Computed values

At the optB88-vdW level, the V_Al[0] defect in Ba2GaAl (No. 160) (28-site supercell, all Δμ = 0 relative to the elemental phases) (remark: doubtful: it includes the strain energy of another functional's geometry) shows an energy of formation of 1.53 eV.